Computed values

formula  symmetry  functional  result
TlBaH  Cmcm, No. 63  r2SCAN  calculated density 6.65 g cm⁻³; energy relative to competing phases 83 meV/atom; E_coh per atom 2.64 eV atom⁻¹; DOS at E_F 0.40 per eV per atom
Co2RbAs2  I4/mmm, No. 139  r2SCAN  calculated density 5.80 g cm⁻³; energy relative to competing phases -50 meV/atom; E_coh per atom 3.55 eV atom⁻¹; DOS at E_F 0.36 per eV per atom
calcium bromide chloride (CaBrCl)  P4/nmm, No. 129  r2SCAN  calculated density 3.34 g cm⁻³; energy relative to competing phases 83 meV/atom; E_coh per atom 4.01 eV atom⁻¹
La2Ge2I  P63/mmc, No. 194  r2SCAN+rVV10  calculated density 6.37 g cm⁻³; energy relative to competing phases 121 meV/atom; E_coh per atom 4.68 eV atom⁻¹; DOS at E_F 0.32 per eV per atom
HgBeF4  I41/a  r2SCAN  calculated density 7.07 g cm⁻³; energy relative to competing phases 8 meV/atom; E_coh per atom 3.85 eV atom⁻¹
Sn3AlZr5  P63/mcm, No. 193  r2SCAN  calculated density 7.19 g cm⁻³; energy relative to competing phases -23 meV/atom; E_coh per atom 5.30 eV atom⁻¹; DOS at E_F 0.64 per eV per atom
sodium trithiocarbonate (Na2CS3)  C2/c, No. 15  r2SCAN+rVV10  calculated density 1.68 g cm⁻³; E_coh per atom 3.70 eV atom⁻¹
ZnAgMgLi  F-43m, No. 216  r2SCAN  calculated density 5.25 g cm⁻³; energy relative to competing phases 27 meV/atom; E_coh per atom 2.09 eV atom⁻¹; DOS at E_F 0.29 per eV per atom